## TaF$_5$ on Al-terminated Al$_3$Ta(110) with 17.2 preadsorbed Al atoms per nm², slab cell with a surface area of 1.4 nm²
rev-vdW-DF2 results
d$_{min}$(Ta–Al), adsorbate Ta to surface Al: 2.89 Å
d$_{min}$(F–Al), adsorbate F to surface Al: 1.82 Å
longest Ta-F bond length in the adsorbate: 2.13 Å

## beta-Si3N4 [P63/m], Nb on Si's site, charge 0, spin 1/2, about Cs symmetry, nucleus: Si with 4 N at 1.73 to 1.75 Å, 4.58 Å from the atom with the most spin
HSE results
net spin within the atom's Voronoi cell: 0.004 electrons
s-orbital spin population in the atom's PAW sphere: 0.001 electrons
integrated p spin density inside the atomic PAW sphere: 0.002 electrons

## N on O's site near the interface of amorphous HfO2 on amorphous InGaZn4O7, 6.7 Å into the amorphous InGaZn4O7 from interface 1
HSE results
remark: one site in one model; shallow levels aren't counted; includes a wider rearrangement of the stack; a more oxidized form may be more stable; its depth differs with its charge
lowest-formation-energy charge state with the Fermi level at the valence band edge of amorphous InGaZn$_4$O$_7$: 5 e

## atomistic model 2 of the all-amorphous SiO$_2$-on-InGaZnO$_4$ stack, In atom (bonded to 4 O at 2.07 to 2.25 Å and 1 N at 2.09 Å; bonded to the added N; 1.6 Å into the amorphous InGaZnO4 from the interface) at an O vacancy with 2 N in place of 2 O beside it (charge 0; 1.3 Å into the amorphous InGaZnO4 from the interface) in a stack
r²SCAN ΔSCF on HSE06 geometries results
remark: atoms' shifts narrowly missed their lab check; one small model of the interface; includes a wider rearrangement of the stack; atoms move off their sites
E$_B$(In 3d, with defect) − E$_B$(In 3d, same atom without defect): 0.15 eV

## non-polar Pbcn phase of Hf$_{0.75}$Zr$_{0.25}$O$_2$ with 6.25% of the cations replaced by Sc and 1.56% of the O sites vacant for charge compensation, zero pressure, one Hf$_{23}$Zr$_7$Sc$_2$O$_{63}$ SQS
r²SCAN+rVV10 results
remark: not checked against measurements
short lattice constant of the pseudocubic cell: 4.946 Å
pseudocubic lattice parameter b$_{pc}$, with a$_{pc}$ ≤ b$_{pc}$ ≤ c$_{pc}$: 5.196 Å
longest pseudocubic axis: 5.656 Å

## reaction Ru(CH2CHCH2)2(cod)* → Ru(CH2CHCH2)(CH2CCH2)(cod)* + H* on Ru(0001) precovered with 1.9 CH2CHCH2 per nm², 1.59 nm² cell, cod: 1,5-cyclooctadiene
RPBE//rev-vdW-DF2 results
remark: the reactant is unbound in this method, so this means little
activation barrier relative to the adsorbed reactant: 0.79 eV

## GaP, Mg substituting for Ga next to a P monovacancy, charge -3, spin 1/2, about Cs symmetry, nucleus: P with 4 Ga at 2.35 to 2.51 Å, 2.51 Å from the atom with the most spin, mean of 2 alike
r²SCAN on HSE06 geometries results
remark: the isotropic part lacks core polarization
³¹P Fermi contact hyperfine constant: 263 MHz
³¹P anisotropic hyperfine coupling constant b (A∥ = a + 2b): 22.5 MHz

## Si3H8 adsorbed on Co/Si-terminated CoSi(100) precovered with 3.2 Me-amd per nm², 1.56 nm² cell, Me-amd: N,N'-dimethylacetamidinate
RPBE//rev-vdW-DF2 results
remark: the same calculation in rev-vdW-DF2 missed its lab check on clean surfaces; it may split as it lands; the layer has a lower arrangement that the search missed
E$_{ad}$ (negative = bound): 0.98 eV

## amorphous In-Ga-Zn-O (In:Ga:Zn = 1:2:1), O atom (neighbours Ga at 1.95 Å (which has 4 O), Ga at 1.95 Å (4 O), In at 2.25 Å (5 O), Zn at 2.32 Å (4 O); 1.58 Å from the defect) at an O vacancy (charge +2; the missing O was bonded to 1 In, 1 Ga and 1 Zn; nearest metals Ga at 1.9 Å, Zn at 2.1 Å, In at 3.0 Å, In at 3.1 Å and In at 3.4 Å)
HSE06 on r²SCAN geometries results
remark: such values missed their lab check; a learned potential made the glass; the structure isn't a minimum in HSE06; includes a lasting rearrangement of the glass; the sign means little, as η is near 1
¹⁷O quadrupole coupling constant (C_Q): 3.34 MHz
quadrupole asymmetry parameter η: 0.94

## bare Mo(110) surface, C atom (bonded to H and 2 C, and to Mo of the surface; C-C 1.44 to 1.46 Å, C-surface Mo 2.20 Å; one of 3 alike) of intact adsorbed PhSH, surface coverage 0.89 nm⁻²
PBEsol ΔSCF on r²SCAN+rVV10 geometries results
remark: not checked against measurements; at best metastable, as a reacted form is lower
core-level C 1s binding-energy shift (relative to C bonded to H and 2 C in gaseous PhSH, a mean over 3 such atoms, after adding the adsorbate-free surface's work function): -1.42 eV

## MoO$_2$Cl$_2$ at the mono-Cl-terminated Ge(111) surface, one Cl per topmost Ge, intact molecule, surface coverage 0.80 nm^-2
r²SCAN+rVV10 results
remark: not checked against measurements
energy of adsorption, negative when adsorption is favorable: -0.30 eV

## In-Ga-O in the amorphous phase (In:Ga at. ratio 2:1), O atom (bonded to 2 In and 1 Ga at 1.85 to 2.12 Å), non-defective cell, melt-quench realization 8
r²SCAN results
remark: such values missed their lab check; a learned potential made the glass
¹⁷O quadrupole coupling constant (C_Q): 5.90 MHz
quadrupole asymmetry parameter η: 0.05

## HF$_2$⁻-mediated Zr–O bond scission in the ZrO$_2$ model cluster Zr(OH)$_3$-OZr(OH)$_3$ in water, no extra explicit H2O, [etchant] = 1 M, pathway where the new group coordinates to the metal first
ωB97M-V/SMD//B3LYP-D4 results
remark: this method missed its lab check; the change with temperature is unreliable; the metal has fewer neighbors than in many solids, so may react far more easily than its film; the metal may hold too few waters; with so few waters the barrier may be far off; ωB97M-V's barriers on metals are below measured ones; forms with a further bridge, which can be much lower, were left out
free energy of activation ΔG$_{act}$ (80 °C, max. rise from reactants or any prior minimum): 69.2 kJ/mol
log10 of the reaction rate per bond in 1/s from the Eyring equation at 80 °C with 1 M etchant: 2.6

## fully strained Si$_{0.5}$Ge$_{0.5}$ on Si(001), Si vacancy (charge -1; spin moment 1 μB; 3.4 Å into the Si from the interface; nearest its centre are Si at 0.8 Å, Si at 2.1 Å and Si at 2.2 Å) in a stack
PBEsol on HSE06 geometries results
remark: atoms' shifts narrowly missed their lab check; one small model of the interface; atoms move off their sites
initial-state Si 2p binding energy shift due to the defect, for a single atom 0.8 Å from the defect centre: 0.54 eV
initial-state Si 2p binding energy shift due to the defect, for a single atom 2.1 Å from the defect centre: -0.16 eV
initial-state Si 2p binding energy shift due to the defect, for a single atom 2.2 Å from the defect centre: -0.21 eV
initial-state Si 2p binding energy shift due to the defect, for a single atom 2.3 Å from the defect centre: -0.24 eV
initial-state Si 2p binding energy shift due to the defect, for a single atom 3.4 Å from the defect centre: -0.17 eV
initial-state Si 2p binding energy shift due to the defect, for a single atom 3.5 Å from the defect centre: -0.25 eV

## the transition state of the gas-phase ligand exchange SiHBr3 + AlH3 → SiH2Br2 + AlH2Br, singlet path
ωB97X-D3(BJ) results
interatomic distance R(Si-Br) of the cleaving bond: 2.56 Å
Mayer bond order (MBO) of the Si–Br bond being broken: 0.60
interatomic distance R(Al-H) of the cleaving bond: 1.71 Å
Mayer bond order (MBO) of the Al–H bond being broken: 0.37
r_Si–H (forming bond): 1.62 Å
MBO of the forming Si–H bond: 0.55

## the reaction TiCl4* → TiCl3* + Cl* on Al-terminated γ-TiAl(110) precovered with 3.7 CH3CH(CH2)CH3 per nm², 1.37 nm² cell
RPBE//rev-vdW-DF2 results
remark: the barrier may be too high, as the path starts above the reactants' lowest state; the surface itself rearranges; the layer rearranges into a higher form than its reference, and a lower one may exist; may include a further rebuilding of the surface
change in transition-state energy from the clean surface, with both energies relative to the gas: 2.66 eV

## m-phase Hf$_{0.5}$Zr$_{0.5}$O$_2$ (P21/c) containing germanium at 6.25% and cerium at 6.25% of all cations, zero pressure, one Hf$_{14}$Zr$_{14}$Ge$_2$Ce$_2$O$_{64}$ SQS
HSE results
remark: not checked against measurements
computed band gap (counting any defect levels): 4.3 eV

## amorphous In-Ga-Zn-O (In:Ga:Zn = 1:3:6), Zn atom (bonded to 5 O; 2.43 Å from the defect) at interstitial H (charge +1; as a hydroxyl; nearest metals Zn at 2.3 Å, Zn at 2.4 Å, Zn at 2.5 Å, Ga at 2.8 Å and Zn at 2.8 Å)
r²SCAN results
remark: not checked against measurements; a learned potential made the glass; without the cell's charged background, about 0.2 eV higher per unit of positive charge; with the core hole its sign may differ
Zn 1s XPS binding energy shift (initial-state approximation) referenced to the mean of all Zn sites in the defect-free film: -0.03 eV
ΔE$_B$(Zn 1s, initial state) with respect to the same site in the defect-free cell: 0.37 eV

## amorphous In-Ga oxide (In:Ga = 1:5), O atom (bonded to 2 In and 2 Ga; 3.28 Å from the defect) at an O vacancy (charge +2; the missing O was bonded to 3 Ga; nearest metals Ga at 1.9 Å, Ga at 1.9 Å, Ga at 2.0 Å, Ga at 3.5 Å and Ga at 3.6 Å)
HSE06 on r²SCAN geometries results
remark: such values missed their lab check; a learned potential made the glass
¹⁷O quadrupole coupling constant (C_Q): 1.27 MHz

## amorphous In-Ga-Zn oxide (In:Ga:Zn = 1:4:1), Zn atom (bonded to 5 O; to 4 O without the defect; 3.10 Å from the defect) at interstitial H (charge +1; as a hydroxyl; nearest metals Ga at 2.4 Å, In at 2.7 Å, Ga at 3.0 Å, Zn at 3.1 Å and Ga at 3.4 Å)
r²SCAN results
remark: such values missed their lab check; a learned potential made the glass; the sign means little, as η is near 1
C_Q(⁶⁷Zn): 29.1 MHz
quadrupole asymmetry parameter η: 0.90

## beta-Ga$_2$O$_3$, Fe substituting for Ga next to interstitial H, 6-coordinate Ga site, mean Ga–O bond length 2.00 Å, spin-only moments 4 μB (charge +2) and 5 μB (charge +1)
HISS results
remark: the pair isn't bound at some charges
generalized coordinate change ΔQ, charge states +2/+1: 2.01 amu^½ Å
ΔR$_{max}$ between charge states +2 and +1: 0.16 Å

## dissociation of adsorbed CH$_2$CN into adsorbed CHCN and H on the Co/Si-terminated CoSi$_2$(110) surface
RPBE//rev-vdW-DF2 results
remark: not checked against measurements
reaction energy relative to isolated adsorbed species, without coadsorbate interactions: 0.29 eV

## α-cristobalite SiO$_2$(101) bearing 4.9 Si–H bonds per nm², one impact of a neutral 25 eV Ar atom, normal incidence, aimed 0.1 Å from the highest Si atom, on a line passing 0.68 Å from an H 1.3 Å above the top and 0.10 Å from an Si at the top, slab at 0 K
r²SCAN molecular dynamics results
remark: not checked against measurements; the total energy wasn't well conserved; one trajectory, not a mean
exit energy of the reflected Ar: 1.22 eV
percentage of initial kinetic energy retained by the reflected argon: 4.9 %

## isolated slab with 6 metal-atom layers built from bulk P21/c Hf$_{0.5}$Zr$_{0.5}$O$_2$ in the ($\bar{1}$11) orientation, Hf and Zr in alternate planes, with 2 H2O taken up on each face, doped with 2 Gd for Hf and 1 O vacancy per 44 Å² cell, dopants in the outermost cation layer at the face with the higher vacuum level before doping
one-shot HSE06 on r²SCAN+rVV10 orbitals and geometries results
remark: the same calculation in r2SCAN+rVV10 missed its lab check
E$_{seg}$ relative to the slab center (negative favors segregation): -0.922 eV per Gd